When a surface Ti atom (bonded to 5 O, and to N of the adsorbate; 1.6 Å below the adsorbate-free surface's top heavy atom) beside intact adsorbed trisilylamine on hydroxylated (001) surface of anatase TiO2 with 4.7 terminal OH groups per nm² (adsorption density 0.78 nm⁻²) is calculated with PBEsol ΔSCF on r2SCAN+rVV10 geometries (remark: its lab check passed, but had no case like this; the real surface's full reconstruction is left out; less sure for a transition metal in a compound), the core-level Ti 2p3/2 binding-energy shift (relative to the substrate's own line) is -0.08 eV.
When a surface Ti atom (bonded to 8 Si, and to S of the adsorbate; level with the adsorbate-free surface's top heavy atom) beside reacted SO2 (split into 2 × O (on Si and Ti) and S (on Si and Ti)) on bare C54-TiSi2(001) (coverage 0.64 per nm²) is calculated with RPBE ΔSCF on r2SCAN+rVV10 geometries (remark: its lab check passed, but had no case like this; the thin slab distorts; the surface is metastable, as it has a lower form; other products may be lower), the core-level Ti 2p3/2 binding-energy shift (relative to the substrate's own line) is 0.56 eV.
We ran RPBE ΔSCF on r2SCAN+rVV10 geometries on a surface Ti atom (bonded to 5 N, and to F of the adsorbate; 0.1 Å below the adsorbate-free surface's top heavy atom) beside intact adsorbed CH3F on bare TiN(100) (coverage 0.86 per nm²) (remark: its lab check passed, but had no case like this) and found that its core-level Ti 2p3/2 binding-energy shift (relative to the substrate's own line) is 0.10 eV.